DFT results

rhombohedral AsTe3 in R-3m | r2SCAN+rVV10 | bulk modulus B 62 GPa
rhombohedral TlVS2O8 in R-3 | r2SCAN+U shifted to the HSE06 gap | direct absorption onset at α = 1 μm⁻¹ 3.51 eV | calculated E_onset − Eg 0.18 eV | direct absorption onset at α = 10 μm⁻¹ 5.08 eV | direct absorption coefficient at 589 nm 0.00 per μm | η_max of an ideal 0.5 μm thick solar cell (direct transitions only) 0.8 %
monoclinic C9H3Cl3N4O5 in P2_1 | r2SCAN+rVV10 shifted to the HSE06 gap | n(0) 1.82 | electronic part of the relative permittivity (εel) 3.32 | real part of the complex refractive index at 589 nm 1.88 | birefringence Δn at long wavelengths 0.253 | Δn(589 nm) 0.288 | V-number 19
monoclinic Zn2Mg3La2 in C2/m | r2SCAN | bulk modulus B 44 GPa
rhombohedral In2BiCsCl6 in R3 | r2SCAN+rVV10 | shortest Bi–Cl bond length 2.72 Å | shortest In–Cl bond length 2.96 Å | shortest Cs–Cl bond length 3.31 Å
orthorhombic Fe2U3Si7 in Cmmm | r2SCAN | magnetization M 0.00 μ_B/atom
CsKNaI3 in P21/m | r2SCAN+rVV10 | calculated direct gap Eg,dir with spin-orbit coupling included 3.87 eV
tetragonal Au4Sr5Ge in P4/mmm | r2SCAN | wavelength of the dip in reflectivity 460 nm | reflectance at the dip minimum 22 %